According to HSE06 on r2SCAN geometries, an O atom (bonded to 1 In, 1 Ga and 1 Zn; 3.25 Å from the defect) at an O vacancy holding one H (charge +1; as H on metal; the missing O was bonded to 3 In and 1 Zn; nearest metals In at 2.1 Å, In at 2.3 Å, Zn at 2.3 Å, In at 2.4 Å and Zn at 3.2 Å) in amorphous In-Ga-Zn-O (In:Ga:Zn = 4:2:3) (remark: such values missed their lab check; a learned potential made the glass) has a C_Q (e²qQ/h) of ¹⁷O of 4.21 MHz.
At the LAK on r2SCAN geometries level, an O atom (bonded to 4 In at 2.06 to 2.27 Å) in amorphous form of In2O3 (sample 3, generated by quenching, no defect introduced) (remark: such values missed their lab check; a learned potential made the glass) shows a C_Q (e²qQ/h) of ¹⁷O of 2.14 MHz.
According to LAK on r2SCAN geometries, an O atom (bonded to 2 In and 1 Ga at 1.84 to 2.17 Å) in a-InGaZnO4 (cooling rate 270 K/ps) (sample 6, generated by quenching, no defect introduced) (remark: such values missed their lab check; a learned potential made the glass) has a C_Q (e²qQ/h) of ¹⁷O of 4.51 MHz.
According to r2SCAN, an O atom (neighbours Ga at 1.88 Å (which has 5 O), Ga at 1.89 Å (4 O), Ga at 1.90 Å (4 O); 3.65 Å from the defect) at an O vacancy holding one H (charge +1; as H on metal; the missing O was bonded to 2 Ga and 1 Zn; nearest metals Ga at 1.9 Å, Ga at 2.0 Å, Ga at 3.2 Å, Ga at 3.3 Å and Zn at 3.5 Å) in amorphous Ga-Zn oxide (Ga:Zn = 5:1) (remark: such values missed their lab check; a learned potential made the glass) has a C_Q (e²qQ/h) of ¹⁷O of 4.74 MHz and an electric field gradient asymmetry parameter of 0.74.
According to HSE06 on r2SCAN geometries, an O atom (bonded to 2 In and 1 Ga; 3.06 Å from the defect) at an O vacancy holding one H (charge -1; as H on metal; the missing O was bonded to 2 In and 1 Ga; nearest metals In at 1.8 Å, In at 2.2 Å, Ga at 2.9 Å, Ga at 3.2 Å and Ga at 3.2 Å) in a-In-Ga-O (cation ratio In:Ga = 2:1) (remark: such values missed their lab check; a learned potential made the glass; it may ionize in a larger cell; metals trap two of the electrons, and in HSE06 such forms are almost never as stable as charge +1) has a C_Q (e²qQ/h) of ¹⁷O of 6.35 MHz.
At the LAK on r2SCAN geometries level, an O atom (bonded to 2 In and 1 Ga; 3.65 Å from the defect) at an O vacancy (charge +2; the missing O was bonded to 3 In; nearest metals In at 2.6 Å, In at 2.6 Å, In at 2.7 Å, In at 3.1 Å and In at 3.5 Å) in amorphous In-Ga-Zn-O (In:Ga:Zn = 3:1:1) (remark: such values missed their lab check; a learned potential made the glass) shows a C_Q (e²qQ/h) of ¹⁷O of 5.55 MHz.
According to HSE06 on r2SCAN geometries, an O atom (neighbours Zn at 1.93 Å (which has 4 O), Zn at 1.98 Å (4 O), Zn at 2.05 Å (4 O), In at 2.22 Å (6 O); 2.14 Å from the defect) at an O vacancy (charge +2; the missing O was bonded to 3 In and 1 Zn; nearest metals Zn at 1.7 Å, In at 2.6 Å, In at 2.7 Å, In at 2.8 Å and Zn at 3.2 Å) in amorphous In-Zn oxide (In:Zn = 1:3) (remark: such values missed their lab check; a learned potential made the glass; includes a lasting rearrangement of the glass) has a C_Q (e²qQ/h) of ¹⁷O of 2.04 MHz and an electric field gradient asymmetry parameter of 0.29.
At the LAK on r2SCAN geometries level, an O atom (bonded to 3 In and 1 Ga; 2.97 Å from the defect) at interstitial H (charge -1; as a hydroxyl; nearest metals Zn at 2.4 Å, In at 2.5 Å, Zn at 2.7 Å, Zn at 2.7 Å and In at 2.9 Å) in amorphous In-Ga-Zn-O (In:Ga:Zn = 2:1:2) (remark: such values missed their lab check; a learned potential made the glass; metals trap two of the electrons, and in HSE06 such forms are almost never as stable as charge +1; includes a lasting rearrangement of the glass) shows a C_Q (e²qQ/h) of ¹⁷O of 3.21 MHz.
At the LAK on r2SCAN geometries level, an O atom (bonded to 2 In and 2 Zn; 3.93 Å from the defect) at interstitial H (charge +1; as a hydroxyl; nearest metals Ga at 2.4 Å, Zn at 2.5 Å, Ga at 3.2 Å, In at 3.3 Å and In at 3.6 Å) in amorphous In-Ga-Zn-O (In:Ga:Zn = 1:1:2) (remark: such values missed their lab check; a learned potential made the glass) shows a C_Q (e²qQ/h) of ¹⁷O of 3.16 MHz.
According to LAK on r2SCAN geometries, an O atom (neighbours Ga at 1.86 Å (which has 5 O), Ga at 1.87 Å (4 O), Ga at 1.90 Å (5 O); 3.82 Å from the defect) at an O vacancy (charge 0; the missing O was bonded to 3 Ga; nearest metals Ga at 1.5 Å, Ga at 1.8 Å, Ga at 2.1 Å, Ga at 3.2 Å and Ga at 3.5 Å) in a-In-Ga-O (cation ratio In:Ga = 1:5) (remark: such values missed their lab check; a learned potential made the glass) has a C_Q (e²qQ/h) of ¹⁷O of 4.78 MHz and an electric field gradient asymmetry parameter of 0.56.
According to LAK on r2SCAN geometries, an O atom (bonded to 3 In and 1 Zn; 3.46 Å from the defect) at an O vacancy holding one H (charge -1; as H on metal; the missing O was bonded to 2 In, 1 Ga and 1 Zn; nearest metals Zn at 1.8 Å, In at 1.8 Å, Zn at 2.5 Å, In at 2.7 Å and In at 3.5 Å) in amorphous In-Ga-Zn-O (In:Ga:Zn = 4:1:1) (remark: such values missed their lab check; a learned potential made the glass; it may ionize in a larger cell; metals trap two of the electrons, and in HSE06 such forms are almost never as stable as charge +1) has a C_Q (e²qQ/h) of ¹⁷O of 2.38 MHz.
According to r2SCAN, an O atom (bonded to 4 In at 2.14 to 2.34 Å) in amorphous In-Ga-Zn-O (In:Ga:Zn = 10:1:1) (sample 3, generated by quenching, no defect introduced) (remark: such values missed their lab check; a learned potential made the glass) has a C_Q (e²qQ/h) of ¹⁷O of 1.81 MHz and an electric field gradient asymmetry parameter of 0.28.
According to HSE06 on r2SCAN geometries, an O atom (bonded to 2 In and 1 Ga; 2.92 Å from the defect) at interstitial H (charge -1; as H on metal; nearest metals Ga at 1.6 Å, Ga at 2.4 Å, Ga at 2.7 Å, Ga at 2.8 Å and Zn at 3.4 Å) in amorphous In-Ga-Zn-O (In:Ga:Zn = 1:2:1) (remark: such values missed their lab check; a learned potential made the glass; usually not the lowest form at this charge) has a C_Q (e²qQ/h) of ¹⁷O of 6.33 MHz.
According to r2SCAN, an O atom (bonded to 2 In and 2 Zn; to 1 In and 2 Zn without the defect; 3.39 Å from the defect) at interstitial H (charge +1; as a hydroxyl; nearest metals Zn at 2.3 Å, Zn at 2.3 Å, Zn at 2.7 Å, Zn at 2.7 Å and Ga at 2.8 Å) in amorphous In-Ga-Zn-O (In:Ga:Zn = 2:1:3) (remark: such values missed their lab check; a learned potential made the glass) has a C_Q (e²qQ/h) of ¹⁷O of -1.99 MHz and an electric field gradient asymmetry parameter of 0.44.
According to LAK on r2SCAN geometries, an O atom (bonded to 3 In; 2.95 Å from the defect) at an O vacancy holding one H (charge +1; as H on metal; the missing O was bonded to 3 In; nearest metals In at 2.0 Å, In at 2.1 Å, In at 2.8 Å, In at 3.3 Å and In at 3.7 Å) in a-In-Zn-O (cation ratio In:Zn = 2:1) (remark: such values missed their lab check; a learned potential made the glass) has a C_Q (e²qQ/h) of ¹⁷O of -5.28 MHz.
According to LAK on r2SCAN geometries, an O atom (bonded to 2 In and 1 Ga; 3.18 Å from the defect) at an O vacancy (charge 0; the missing O was bonded to 2 Ga and 1 Zn; nearest metals Ga at 1.4 Å, Ga at 1.5 Å, Zn at 2.1 Å, Ga at 2.8 Å and Ga at 3.7 Å) in amorphous In-Ga-Zn-O (In:Ga:Zn = 2:1:1) (remark: such values missed their lab check; a learned potential made the glass) has a C_Q (e²qQ/h) of ¹⁷O of -4.29 MHz.
According to r2SCAN with semicore states, an O atom (bonded to 1 In, 1 Ga and 2 Zn at 1.87 to 2.41 Å) in amorphous In-Ga-Zn-O (In:Ga:Zn = 1:1:4) (sample 2, generated by quenching, no defect introduced) (remark: such values missed their lab check; a learned potential made the glass) has a C_Q (e²qQ/h) of ¹⁷O of 3.87 MHz.
At the LAK on r2SCAN geometries level, an O atom (bonded to 1 In and 2 Ga; 3.06 Å from the defect) at an O vacancy holding one H (charge +1; as H on metal; the missing O was bonded to 3 Ga; nearest metals Ga at 1.8 Å, Ga at 2.0 Å, Ga at 2.2 Å, Ga at 3.1 Å and Zn at 3.1 Å) in amorphous In-Ga-Zn oxide (In:Ga:Zn = 1:4:1) (remark: such values missed their lab check; a learned potential made the glass) shows a C_Q (e²qQ/h) of ¹⁷O of 5.17 MHz.
According to r2SCAN, an O atom (bonded to 1 Ga and 2 Zn; 1.99 Å from the defect) at interstitial H (charge +1; as a hydroxyl; nearest metals Zn at 2.6 Å, Ga at 2.7 Å, Zn at 2.8 Å, Zn at 2.8 Å and In at 2.9 Å) in amorphous In-Ga-Zn-O (In:Ga:Zn = 5:1:6) (remark: such values missed their lab check; a learned potential made the glass) has a C_Q (e²qQ/h) of ¹⁷O of -2.59 MHz and an electric field gradient asymmetry parameter of 0.86.
At the LAK on r2SCAN geometries level, an O atom (bonded to 1 Ga and 3 Zn; 2.63 Å from the defect) at interstitial H (charge -1; as H on metal; nearest metals Ga at 1.6 Å, Zn at 2.1 Å, In at 2.7 Å, Zn at 3.2 Å and Ga at 3.3 Å) in amorphous In-Ga-Zn-O (In:Ga:Zn = 1:3:6) (remark: such values missed their lab check; a learned potential made the glass; usually not the lowest form at this charge; includes a lasting rearrangement of the glass; the sign means little, as η is near 1) shows a C_Q (e²qQ/h) of ¹⁷O of 2.40 MHz.
According to LAK on r2SCAN geometries, an O atom (bonded to 3 In; 3.66 Å from the defect) at an O vacancy holding one H (charge +1; as H on metal; the missing O was bonded to 4 In and 1 Zn; nearest metals Zn at 1.9 Å, In at 2.4 Å, In at 2.6 Å, In at 2.8 Å and In at 2.8 Å) in a-In-Zn-O (cation ratio In:Zn = 5:1) (remark: such values missed their lab check; a learned potential made the glass) has a C_Q (e²qQ/h) of ¹⁷O of 5.20 MHz.
At the HSE06 on r2SCAN geometries level, an O atom (bonded to 2 In, 1 Ga and 1 Zn; to 1 In, 1 Ga and 2 Zn without the defect; 2.23 Å from the defect) at an O vacancy (charge 0; the missing O was bonded to 2 In and 1 Ga; nearest metals Ga at 1.6 Å, In at 1.7 Å, In at 2.2 Å, Zn at 2.7 Å and Ga at 2.7 Å) in amorphous In-Ga-Zn-O (In:Ga:Zn = 1:3:2) (remark: such values missed their lab check; a learned potential made the glass) shows a C_Q (e²qQ/h) of ¹⁷O of 3.73 MHz.
At the r2SCAN level, an O atom (bonded to 1 In and 2 Zn at 1.99 to 2.04 Å) in amorphous In-Ga-Zn-O (In:Ga:Zn = 5:1:3) (sample 2, generated by quenching, no defect introduced) (remark: such values missed their lab check; a learned potential made the glass) shows a C_Q (e²qQ/h) of ¹⁷O of -4.97 MHz and an electric field gradient asymmetry parameter of 0.64.
At the LAK on r2SCAN geometries level, an O atom (bonded to 2 In and 2 Zn at 1.96 to 2.26 Å) in amorphous In-Ga-Zn oxide (In:Ga:Zn = 3:1:2) (defect-free, quenched sample 4) (remark: such values missed their lab check; a learned potential made the glass) shows a C_Q (e²qQ/h) of ¹⁷O of -2.64 MHz.